Computed values

Crystal; Space group; System; Functional; Computed minimum direct band gap [eV]
scheelite-type barium tungstate; I4₁/a; -; B3LYP; 6.682
Fr₂H₆Pd; Fm3̄m; at 3 GPa; DD-PBE0; 5.442
BiO₆SbSr; P312; -3% uniaxial strain along [11-20]; DFT-PBEsol; 2.065
Pt₂S₅SeZr; P3m1; -; r2SCAN+D3(BJ); 1.184